Computed values

| crystal | symmetry | case | theory | frequency at which the normalised accumulated lattice thermal conductivity reaches 50% [cm^-1] | frequency at which the normalised accumulated lattice thermal conductivity reaches 90% [cm^-1] |
|---|---|---|---|---|---|
| orthorhombic BaYCuSe3 | Cmcm | T/K = 300 | r2SCAN+rVV10 | 44 | 128 |
| monoclinic LaBiO4 | C2/c | T/K = 600 | r2SCAN | 56 | 262 |
| cubic Mg3HgTe4 | P-43m | T/K = 300 | r2SCAN+rVV10 | 37 | 74 |
| hexagonal LaAgO2 | P63/mmc | T/K = 600 | r2SCAN | 42 | 137 |
| Ba2ZnP2 | Ibam | at 600 K | r2SCAN+rVV10 | 35 | 92 |
| Rb2MnP2S6 | P21/c | at 300 K | r2SCAN+rVV10 | 34 | 135 |
| rhombohedral Rb2Pt(IO3)6 | R-3 | T/K = 300 | r2SCAN | 34 | 131 |
| orthorhombic Sr2YAlS5 | Cmc21 | T/K = 300 | r2SCAN | 50 | 160 |
| Na4UO5 | I4/m | at 300 K | r2SCAN | 53 | 311 |
| Ruddlesden-Popper Sr3Mn2O7 | - | T/K = 600 | r2SCAN+U | 86 | 372 |
| rosiaite-type CaSb2O6 | - | T/K = 600 | r2SCAN | 87 | 264 |
| hexagonal Na2Se2 | P63/mmc | T/K = 300 | r2SCAN+rVV10 | 45 | 85 |
| triclinic Ni2GaSeS2 | P1 | T/K = 300 | r2SCAN | 44 | 118 |
| calcite-type AlBO3 | R-3c | at 600 K | r2SCAN | 222 | 401 |
| tetragonal Mg2Cd3Se5 | I-4m2 | T/K = 300 | r2SCAN+rVV10 | 30 | 80 |
| Na2YbGeO4 | I-42m | at 300 K | r2SCAN | 51 | 160 |